Calculated properties

Q: What does r2SCAN+rVV10 give for a neutral Se vacancy in Tb5Se6 (C2/m) (Se-rich)?
A: The defect formation energy is 4.80 eV.

Q: What does r2SCAN give for the neutral oxygen vacancy (V_{O}) in HgZnO2 (R-3m, No. 166) (O-rich)?
A: The defect formation energy is 1.66 eV.

Q: What does r2SCAN give for the neutral tin vacancy (V_{Sn}) in RbAuSn3 (I4mm, No. 107) (Sn-rich)?
A: The defect formation energy is 0.67 eV.

Q: What does r2SCAN+U give for a neutral Ni vacancy in K4Ni3O6 (P1) (Ni-rich)?
A: The defect formation energy is 3.84 eV.